DFT results

Co3PtSi8 (space group C2/m); PET-OMat-S (machine-learned potential) (remark: without LO-TO splitting); ω_max(Γ): 389 1/cm